First-principles data

## In2Al5GaTe4S4 (Cm)
r2SCAN+D3(BJ) results
calculated bandgap energy: 0.28 eV